First-principles data

crystal	space group	case	method	remark	result
Ga vacancy near the pseudomorphic Al0.25Ga0.75N/GaN(0001) interface	-	1.0 Å inside Al0.25Ga0.75N, measured from interface 2 with the N-polar (000-1) face of GaN, bonded to 4 N	HSE06	one site in one model; this method missed its lab check	one third of the trace of the 14N hyperfine tensor A, atom with the most spin, charge state -2 34.8 MHz
cubic yttrium sesquioxide	No. 206	Al interstitial (Al_i), in the lowest-energy configuration along its migration path	HSE06	a rival form or path lies close; not checked against measurements	relaxation volume (charge state +1, electron reservoir at the VBM) 9.7 Å³; defect relaxation volume in charge state +1 at E_F = E_CBM 14.4 Å³
one In adatom on bare c-TaN(100) (distorted)	-	-	rev-vdW-DF2	a soft, vacancy-free slab, unlike the real crystal	nearest-neighbor N distance at the lowest-energy site 2.39 Å; adatom z coordinate at its ground-state site, with the clean surface's topmost atom at z = 0 1.90 Å; Bader charge in the most favourable adsorption site 0.06 e; Hirshfeld spin moment (absolute value) of the adsorbed atom at its global-minimum adsorption site 0.00 μ_B
alpha-aluminum(III) oxide	No. 167	Zn-Cu pair (Zn_Al–Cu_i), charge +1, spin 1/2, about C1 symmetry, nucleus: O with 4 Al at 1.91 to 2.10 Å and 1 Cu at 1.97 Å, 1.97 Å from the atom with the most spin	HSE06	-	¹⁷O hyperfine coupling (A_xx + A_yy + A_zz)/3 -30.3 MHz; anisotropic ¹⁷O hyperfine coupling constant b (A∥ = a + 2b) -13.0 MHz; ¹⁷O NQCC 2.03 MHz; nuclear quadrupole coupling asymmetry η 0.61; atomic spin population (Voronoi partitioning) 0.067 electrons; s-orbital spin population in the atom's PAW sphere 0.004 electrons
AlN (aluminium nitride)	-	Ca-Ge pair (CaAl–GeAl), charge +1, spin 1/2, about C1 symmetry, nucleus: N with 4 Al at 1.86 to 1.91 Å, 2.78 Å from the atom with the most spin	PBEsol on HSE06 geometries	-	¹⁴N isotropic hyperfine coupling constant 2.19 MHz; ¹⁴N dipolar HFCC A_dip (A∥ = A_iso + 2A_dip) 3.48 MHz; ¹⁴N NQCC -0.12 MHz; atomic spin population (Voronoi partitioning) 0.065 electrons
a single Ge adatom on Ru(10-10)	-	-	transition-state theory on r2SCAN+rVV10 with PBEsol's prefactor	this method missed its lab check on barriers; the slab's magnetism may be an artefact	hop frequency per pathway in the easiest direction at 25 °C 14000 s⁻¹; hop frequency per pathway in the easiest direction at 100 °C 960000 s⁻¹; hop frequency per pathway in the easiest direction at 250 °C 1.1e+08 s⁻¹; hop frequency per pathway in the easiest direction at 400 °C 1.6e+09 s⁻¹
non-crystalline Al2O3 layer over a non-crystalline In3GaZn2O8 underlayer	-	Al atom (bonded to 4 O at 1.74 to 1.84 Å; 2.1 Å from the defect's centre; 5.0 Å into the amorphous Al2O3 from the interface) at an O vacancy (charge 0; 5.2 Å into the amorphous Al2O3 from the interface) in a stack	HSE06	one small model of the interface	ground-state intrinsic atomic orbital (IAO) charge on the aluminum atom 1.26 e
TiCl4 adsorbed on the N(CH3)2-precovered, Si-terminated C54-TiSi2(111) surface (3.7 N(CH3)2/nm²)	-	1.36 nm² surface supercell	RPBE//rev-vdW-DF2	the same calculation in rev-vdW-DF2 missed its lab check on clean surfaces; it binds differently on the clean surface	shift in adsorption energy vs. the clean surface (positive if weaker) -0.72 eV
gas-phase dissociation Ti(OMe)4(NHMe2) → Ti(OMe)4 + HNMe2	-	-	PBE0-D3(BJ)//ωB97X-D3(BJ)	not checked against measurements	BDE at 0 K 0.55 eV
ZrCp(NMe2)3 adsorbed on bare β-Ga2O3(010)	-	coverage 0.73 per nm², intact	rev-vdW-DF2//r2SCAN+rVV10	not checked against measurements; the surface is metastable, as it has a lower form; a bond of the surface opens	adsorption energy E_ads (negative = exothermic) -4.09 eV
organosilicate glass (SiCOH) with CH2 as a quarter of its bridges (modelled as Si32C16O48H32)	-	reaction Si-C + H2S → Si-SH + H-C of one molecule with one Si-C bond, at one 1.85 Å bond picked for a low transition state, with the attacked Si bonded to 2 O and 2 C, and the leaving C to 2 H and 2 Si at angles of 106°, 111° and 114° to the bond	PBE0-D3(BJ) on r2SCAN+rVV10 geometries	the glass is a bond-switching model	calculated zone-center band gap of the bare supercell before adding the molecule 7.17 eV; calculated supercell band gap at Γ with the unreacted molecule nearby 7.11 eV; calculated HOMO–LUMO gap of the transition-state cell at Γ 5.88 eV; calculated zone-centre energy gap of the cell at the product geometry 6.82 eV
hexagonal germanium(IV) oxide	-	Hf-vacancy pair (HfGe–VGe), charge -1, spin 1/2, about C1 symmetry, nucleus: Ge with 4 O at 1.70 to 1.78 Å, 4.01 Å from the atom with the most spin	r2SCAN on HSE06 geometries	-	e²qQ/h of ⁷³Ge 40.6 MHz; atomic spin population (Voronoi partitioning) 0.002 electrons
F diffusion along the coincidence interface between Ir (111) and the O-terminated (0001) face of α-quartz SiO2	-	13:4 coincidence cell, rotation angle 13.9°, SiO2 strained by -0.4% and -0.4%	r²SCAN	this method missed its lab check; an idealized interface	substitutional fluorine energy relative to the most stable fluorine state there 0.39 eV; energy of the F–vacancy pair on the Ir lattice sites above the F ground-state configuration there 0.17 eV
Si (elemental silicon)	-	Sb-Te pair (SbSi–TeSi), M_tot = 0 μ_B at q = +1, M_tot = 1 μ_B at q = 0	HSE06	it has rearranged away from the named sites; depends on the cell's size; from an extrapolated curve; such barriers missed their lab check, and real ones can be far lower	classical electron trapping barrier from configuration-coordinate potential energy curves, defect charge +1 before capture 0.02 eV
zinc-blende ZnS	-	Sn on the S site (SnS)	r²SCAN	this charge state isn't settled	tin Bader net charge at a total defect charge of +2 0.33 e; tin Bader net charge at a total defect charge of +1 0.05 e
Al(C2H5)2F + Zn(C2H5)2 → Al(C2H5)3 + Zn(C2H5)F (gas-phase ligand exchange)	-	-	collision-limit rate theory on r2SCAN-D4//ωB97X-D3(BJ)	not checked against measurements; no saddle was found, and the real rate may be far lower	log10 k_∞ at 100 °C (upper limit, k_∞ in cm³ molecule⁻¹ s⁻¹) -22.3; log10 k_∞ at 200 °C (upper limit, k_∞ in cm³ molecule⁻¹ s⁻¹) -19.7; log10 k_∞ at 300 °C (upper limit, k_∞ in cm³ molecule⁻¹ s⁻¹) -18.0; log10 k_∞ at 400 °C (upper limit, k_∞ in cm³ molecule⁻¹ s⁻¹) -16.8
Zn2SnO4 (dizinc stannate)	No. 91	Ag interstitial (Ag_i), chemical potentials referenced to the elemental phases	rev-vdW-DF2 with HSE06 band edges	a lower state may be missing; not checked against measurements	ΔH_f (E_F = E_VBM + E_g/2) 2.70 eV; favored charge state for the Fermi level at the gap center 1 e
zero-bias MIM junction of FE HfO2(001) (Pca2_1) with Ag(111) on both sides	-	single-domain slab with 8 cation planes, fcc silver strained to fit it, atomically abrupt interfaces, polarization measured from the cubic fluorite structure	PBEsol on r2SCAN+rVV10 geometries	the same calculation in r2SCAN+rVV10 missed its lab check; includes any change in the interface's bonding	switching-induced shift of the electron injection barrier (P away from minus toward the electrode) 0.06 eV
interstitial O near the interface of amorphous Al2O3 on amorphous SiO2	-	0.1 Å into the amorphous SiO2 from interface 2, bonded to 1 Al + 1 O at charge +1, bonded to 3 Al at charge -2	HISS	one site in one model; the same calculation in HSE06 missed its lab check	0/-2 trap level above the valence band edge of amorphous Al2O3 2.22 eV
MgZnO2 (Pmc21) with F on 3.12% of the O sites (1.3×10²¹ cm⁻³)	-	ordered alloy, periodic array of neutral dopants, site beside 2 Mg and 2 Zn, at the undoped r2SCAN lattice, site symmetry m	r²SCAN	not checked against measurements; another form is close in energy, and other methods may prefer it	strain along the a axis on full cell relaxation 0.299 %; relative change in the b lattice constant if the cell were allowed to relax 0.355 %; lattice strain parallel to c on releasing the cell constraint 0.385 %; (Δa/a)/N_dopant 2.62 Å³; calculated lattice-strain contribution to the doping-induced band gap change -0.034 eV
the gas-phase ligand exchange InH(CH3)2 + AlH3 → InH2(CH3) + AlH2(CH3)	-	-	ωB97M-V//ωB97X-D3(BJ)	not checked against measurements	ΔH_rxn at 298 K -25.4 kJ/mol; reaction free energy ΔG at 100 °C and 1 bar -33.2 kJ/mol; reaction free energy ΔG at 200 °C and 1 bar -35.4 kJ/mol; reaction free energy ΔG at 300 °C and 1 bar -37.7 kJ/mol; reaction free energy ΔG at 400 °C and 1 bar -40.0 kJ/mol
amorphous oxide with a metal composition of In:Ga:Zn = 1:3:6	-	Zn atom (bonded to 4 O; 3.76 Å from the defect) at an O vacancy holding one H (charge -1; as H on metal; the missing O was bonded to 1 In, 1 Ga and 2 Zn; nearest metals Zn at 1.5 Å, Ga at 1.7 Å, Zn at 2.0 Å, In at 2.6 Å and Ga at 3.5 Å)	r²SCAN	not checked against measurements; a learned potential made the glass; metals trap two of the electrons, and in HSE06 such forms are almost never as stable as charge +1; without the cell's charged background, about 0.2 eV higher per unit of positive charge; with the core hole its sign may differ	Zn 1s binding energy shift in the initial-state approximation, relative to the Zn mean in the pristine film -0.14 eV; initial-state contribution to the Zn 1s binding energy shift, referenced to the same atom with no defect present -0.06 eV
single Ta adatom at a densely packed step edge of Ir(100)	-	-	GGA-PBEsol	the same calculation in r2SCAN+rVV10 missed its lab check on barriers	hopping activation energy on the upper side of the step, on the terrace 1.534 eV; diffusion barrier for hopping along the lower step edge 1.023 eV; activation energy for hopping down over the step edge, starting at the upper edge 2.261 eV; ΔE_ES for the hopping mechanism, E_TS(descent) − E_TS(terrace) 0.944 eV; E_a for step descent by exchange (initial state at the upper step edge) 1.392 eV; ESB for descent by exchange (descent transition state relative to terrace transition state) 0.075 eV
vapor-phase conversion of Ga(C2H5)3 and CF3 into Ga(CH3CH)(C2H5)2 and CHF3 by an abstraction mechanism	-	-	PBE0-D3(BJ)//ωB97X-D3(BJ)	the same calculation in ωB97M-V missed its lab check on activation energies	298 K activation enthalpy for the doublet channel measured from the separated-reactant asymptote 8.8 kJ/mol
cubic diamond (carbon)	-	O-O pair (OC–OC), charge -2, C2h symmetry, atom: the other of the defect's two O, with 2 C as neighbours	HSE06 at r2SCAN's lattice	-	largest wavenumber from the one-atom partial Hessian (rest of the lattice frozen) 1011 1/cm
gas-phase dissociative ionization e⁻ + YCl2(NEt2) → YCl(NEt2) + Cl⁺ + 2 e⁻	-	-	CCSD(T)//ωB97X-D3(BJ)	not checked against measurements	thermodynamic energy threshold E_thr at 0 K 18.28 eV
the aqueous oxidation of the Si-B bond of Si(OH)3-BH3⁻ (a cluster model of boron-doped silicon) by HO2⁻	-	3 further explicit waters, etchant at 1 mol/L, one-step oxidation	r2SCAN-D4/SMD//B3LYP-D4	this method missed its lab check; the change with temperature is unreliable; continuum solvation is poor at so high a charge	log10(k_Eyring/s⁻¹) per bond at 80 °C with 1 mol/L etchant 5.9
AlSb (aluminium antimonide)	No. 216	under [100] uniaxial tensile stress	RPBE	-	σ_true (tension, ε = 1%) 0.56 GPa; σ_true (tension, ε = 2.5%) 1.40 GPa; σ_true (tension, ε = 5%) 2.87 GPa; σ_true (tension, ε = 7.5%) 4.39 GPa; σ_true (tension, ε = 10%) 5.91 GPa; σ_true (tension, ε = 12.5%) 7.42 GPa
GaAs (gallium monoarsenide)	-	Fe on the Ga site (FeGa), M_tot = 5 μ_B at q = 0, M_tot = 4 μ_B at q = -1	HISS	such values missed their lab check	PL FWHM (0 K, electron capture, initial charge 0) 0.11 eV
first transition state in the aqueous cleavage of the Si-Sb bond of SiH2(OH)-SbH2 (a cluster model of antimony-doped silicon) by HF2⁻ with NH4⁺	-	3 further explicit waters, etchant at 1 mol/L, its parts already together, associative path; at this point: Si-F forms	B3LYP-D4/C-PCM	-	Si-Sb bond distance (bond to the leaving group) 2.595 Å; abs(ν_imag) 54 1/cm; length of the partially formed Si-F bond 2.388 Å; bond angle between the attacking and departing groups 80 degrees
Cl diffusion along the coincidence interface of Cu(001) with TiN(001)	-	13:9 coincidence cell, rotation angle 33.7°, TiN strained by 1.5% and 1.5%	GGA-PBEsol	the same calculation in r2SCAN missed its lab check; an idealized interface; may depend on the cell's width	energy barrier for Cl interstitial or interstitialcy migration along [110] 1.18 eV; energy barrier for Cl interstitial or interstitialcy migration along [-110] 1.18 eV
aqueous cleavage of the In-O bond of In(OH)2(H2O)-OZn(OH)(H2O)2 (a cluster model of an oxide of In, Ga, Zn or Sn, such as IGZO or ITO) by H2O2 (keeping its O-O bond)	-	3 additional explicit water molecules, 1 M etchant, pathway in which the metal first binds the incoming group	r2SCAN-D4/SMD//B3LYP-D4	this method missed its lab check; the metal has fewer neighbors than in many solids, so may react far more easily than its film; the metal may hold too few waters; ωB97M-V's barriers on metals are below measured ones; forms with a further bridge, which can be much lower, were left out	Δ‡G at 25 °C (greatest increase from the reactants or any preceding local minimum) 30.2 kJ/mol; log10(k_Eyring/s⁻¹) per bond at 25 °C with 1 mol/L etchant 7.5